First-principles data

At the r²SCAN level, Y6Se3S2 [C2/m] shows an Y-4d N(E_F) per eV per Y atom of 0.68, a Se-4p N(E_F) per eV per Se atom of 0.066 and a S-3p N(E_F) per eV per S atom of 0.065.